Computed values

[r²SCAN] Co adatom on Si-terminated fluorite CoSi2(111), ideal surface with the energetically preferred termination (remark: not checked against measurements; a lower form of the defect may exist; this ideal face wouldn't be stable in equilibrium): magnitude of the transition-state imaginary frequency ν‡ = 2.7 THz
[r²SCAN] the Si adatom on Pd/Si-terminated Fe2P-type Pd2Si(11-21), top atoms shifted to the lowest form found in the cut's own cell (remark: not checked against measurements; the crystal distorts easily, so it may depend on the cell; the path runs obliquely to this direction): magnitude of the imaginary frequency at the saddle point, across [11-2] = 3.2 THz